{"compound": "Sn (tin)", "space_group": "Cmcm", "system": "+1.5% (001) biaxial strain", "method": "r2SCAN", "first-shell Sn bond distance (max.) [angstrom]": 2.886, "ε⊥ (normal to the (001) plane) [%]": -0.899}
{"compound": "Sr-Ag-Sn compound Sr4Ag3Sn", "space_group": "Pmm2", "system": "+2% (001) biaxial strain", "method": "r2SCAN", "first-shell Sn bond distance (max.) [angstrom]": 2.956, "ε⊥ (normal to the (001) plane) [%]": -1.761}